Simulation summary

Calculations on the (10-11) surface of Y4Ni3ZrO14 in R-3m (no spin) with r2SCAN+U (remark: may be polar) yield a surface energy of 1.27 J/m².
Calculations on tetragonal LiGa₂Al(212) in P4/mmm, #123 with r²SCAN yield a surface energy of 0.75 J/m².
With r²SCAN, we obtain for rhombohedral Pb₃Lu₂O₆(101̄0) in R3̄c, #167 a surface energy of 0.44 J/m².
Calculations on hexagonal LiHg₂(112̄1) in P6₂22, #180 with r²SCAN yield a surface energy of 0.46 J/m².
With r2SCAN+rVV10, we obtain for tetragonal Li₂Ca₄SbAsO₂(101) in P4/mmm, #123 a surface energy of 1.09 J/m².
Calculations on monoclinic LiGe(112̄) in P2/m, #10 with r²SCAN yield a surface energy of 0.48 J/m².
Calculations on tetragonal InSn(201) in P4/mmm, #123 with r2SCAN+rVV10 yield a surface energy of 0.52 J/m².
Calculations on trigonal Ga₄Al₂Sb₅As(011̄1) in P3m1, #156 with r2SCAN+rVV10 yield a surface energy of 0.74 J/m².
Calculations on the (010) surface plane of monoclinic HoYO₂(O₂) in Cm, #8 with r²SCAN yield a surface energy of 1.52 J/m².
With r2SCAN+rVV10, we obtain for triclinic ReB₂S₄(011̄) in P1̄, #2 a surface energy of 0.50 J/m².
Calculations on the (01-12) surface of Pt5Al2O4 in R-3m with r²SCAN yield a surface energy of 1.67 J/m².
With r²SCAN, we obtain for hexagonal Ga₃O₃N(101̄0) in P6₃/m, #176 a surface energy of 1.36 J/m².
Calculations on hexagonal AlBO₃(101̄2) in P6₃22, #182 with r²SCAN yield a surface energy of 0.93 J/m².
Calculations on hexagonal Hf₅Ir₃B(112̄2) in P6₃/mcm, #193 with PBEsol yield a surface energy of 2.02 J/m².
Calculations on the (011) surface of BaNi2P8 in Imm2 (no spin) with r²SCAN (remark: perhaps lowered by a distortion) yield a surface energy of 0.34 J/m².
Calculations on trirutile-type Bi₂MgO₆(201) with r²SCAN yield a surface energy of 1.03 J/m².
With r²SCAN, we obtain for monoclinic NaBaMgGeN₃(111̄) in C2/m, #12 a surface energy of 0.81 J/m².
With r2SCAN+rVV10, we obtain for orthorhombic NaInSb₄(311) in F222, #22 (remark: may be polar) a surface energy of 0.43 J/m².
With r²SCAN, we obtain for rhombohedral Au₆SnGe₃Si₆P₁₂(022̄1) in R3m, #160 (remark: may be polar) a surface energy of 0.84 J/m².
Calculations on the (11-2) surface of BaSrY2Al2Ti2O12 in Cm with r²SCAN yield a surface energy of 1.38 J/m².
With r2SCAN+rVV10, we obtain for orthorhombic TeSeO₄(101) in Pbam, #55 a surface energy of 0.52 J/m².
Calculations on the (01-1) surface of Hg2ReO5 in P-1 with r²SCAN yield a surface energy of 0.27 J/m².
With PBEsol, we obtain for the (100) surface of TlS in Fm-3m a surface energy of 0.25 J/m².
With r2SCAN+rVV10, we obtain for α-SnO(001) a surface energy of 0.27 J/m².